{"formula": "NbScAs2", "sg": "R3m", "xc": "r²SCAN", "plasma frequency [eV]": 0.64, "rms Fermi velocity [×10⁵ m/s]": 2.92, "resistivity times mean free path [×10⁻¹⁶ Ω m²]": 480, "lowest plasma frequency [eV]": 0.22, "highest plasma frequency [eV]": 0.77, "resistivity times mean free path along best axis [×10⁻¹⁶ Ω m²]": 354}
{"formula": "HgCuTlSe2", "sg": "P2/c", "xc": "r2SCAN+rVV10", "field gradient Vzz (Se) [×10²¹ V/m²]": 15.5, "field gradient's asymmetry (Se)": 0.45}
{"formula": "Zn2Rh4TiGe", "sg": "P4/mmm", "xc": "r²SCAN", "resistivity times mean free path along worst axis [×10⁻¹⁶ Ω m²]": 22.6}
{"formula": "IrRu2Nb3", "sg": "Cmmm", "xc": "r²SCAN", "interband ε2 (0.5 eV)": 56, "interband ε2 (0.75 eV)": 20, "interband ε2 (1 eV)": 13, "interband ε2 (1.25 eV)": 12, "interband ε2 (1.5 eV)": 19, "interband ε2 (2 eV)": 38}
{"formula": "PbBa3O4", "sg": "C2/m", "xc": "r²SCAN", "mean Bader charge (Ba) [e]": 1.51, "mean Bader charge (Pb) [e]": 1.07, "mean Bader charge (O) [e]": -1.40}
{"formula": "SrLiN", "sg": "Pnma", "xc": "r²SCAN", "hole mass (along a) [m_e]": 1.4, "hole mass (along c) [m_e]": 3.8, "hole mass (along b) [m_e]": 11}
{"formula": "Cu3RuZr4", "sg": "P4/mmm", "xc": "r²SCAN", "mean Bader basin volume (Zr) [Å³]": 14.9, "mean Bader basin volume (Ru) [Å³]": 23.8, "mean Bader basin volume (Cu) [Å³]": 18.2}
{"formula": "Mn4Nb5P4", "sg": "I4/m", "xc": "r²SCAN", "largest spin moment within a sphere [μB]": 2.40, "best other order less best altermagnet [meV per magnetic atom]": -111}
{"formula": "Pd6La2SbP", "sg": "Pmmn", "xc": "r²SCAN", "states at the Fermi level per eV per atom of its element (La 5d)": 0.58, "states at the Fermi level per eV per atom of its element (La 4f)": 0.050, "states at the Fermi level per eV per atom of its element (Pd 4d)": 0.17, "states at the Fermi level per eV per atom of its element (Sb 5s)": 0.071, "states at the Fermi level per eV per atom of its element (Sb 5p)": 0.31, "states at the Fermi level per eV per atom of its element (P 3p)": 0.22}
{"formula": "Sn2ZnY6", "sg": "P-62m", "xc": "r²SCAN", "mean Bader charge (Y) [e]": 1.26, "mean Bader charge (Zn) [e]": -2.68, "mean Bader charge (Sn) [e]": -2.43}
{"formula": "BiAu5Mg", "sg": "P4/mmm", "xc": "r²SCAN", "states at Fermi level with spin-orbit coupling [per eV per atom]": 0.27}
{"formula": "Mg2AgTlS4", "sg": "I-42m", "xc": "r²SCAN", "calculated band gap [eV]": 1.41}
{"formula": "MnLaSrSbO6", "sg": "Pc", "xc": "r2SCAN+U", "electrons per atom (filled shells, Sb 5s)": 0.7, "band centre from the valence band top (filled shells, Sb 5s) [eV]": -8.91, "electrons per atom (filled shells, Sb 5p)": 1.0, "band centre from the valence band top (filled shells, Sb 5p) [eV]": -5.71, "electrons per atom (filled shells, O 2p)": 5.1, "band centre from the valence band top (filled shells, O 2p) [eV]": -3.30}
{"formula": "Bi4Ni4Hf3", "sg": "I-42m", "xc": "r²SCAN", "distance to the next valence band [eV]": 0.00}
{"formula": "Rh8Pd", "sg": "I4/mmm", "xc": "r²SCAN", "mean Bader charge (Rh) [e]": 0.01, "mean Bader charge (Pd) [e]": -0.11}
{"formula": "Cr8MoTa3", "sg": "P3m1", "xc": "r²SCAN", "states at Fermi level with spin-orbit coupling [per eV per atom]": 1.00}
{"formula": "Y2AuGa3", "sg": "P3m1", "xc": "r²SCAN", "volume [Å³/atom]": 20.7}
{"formula": "GaTl3Na2I6", "sg": "C2/m", "xc": "r2SCAN+rVV10", "field gradient Vzz (Na) [×10²¹ V/m²]": 0.08, "field gradient's asymmetry (Na)": 0.45, "quadrupole coupling size (Na) [MHz]": 0.201, "highest NQR line (Na) [MHz]": 0.104, "field gradient Vzz (Ga) [×10²¹ V/m²]": 0.45, "field gradient's asymmetry (Ga)": 0.15}
{"formula": "MnGe", "sg": "P63/mmc", "xc": "r²SCAN", "volume [Å³/atom]": 16.3}
{"formula": "Sc2Sr2BaO6", "sg": "I4/mmm", "xc": "r²SCAN", "nearest neighbours (Sc–O) [Å]": 1.93, "nearest neighbours (Sr–O) [Å]": 2.41, "nearest neighbours (Ba–O) [Å]": 2.76}
{"formula": "Zr3Ti2", "sg": "C2/c", "xc": "r²SCAN", "permittivity at 633 nm (ε1)": -2.9, "permittivity at 633 nm (ε2)": 28}
{"formula": "ZnPt6Ti", "sg": "P4/mmm", "xc": "r²SCAN", "resistivity times mean free path along worst axis [×10⁻¹⁶ Ω m²]": 11.6}
{"formula": "PdLaBr", "sg": "P-3m1", "xc": "r2SCAN+rVV10", "calculated least direct gap [eV]": 0.99}
{"formula": "Y2HfN3", "sg": "P-3m1", "xc": "r²SCAN", "colour CIELAB (L*)": 40, "colour CIELAB (a*)": 58, "colour CIELAB (b*)": -7, "colour CIELAB (C*)": 58}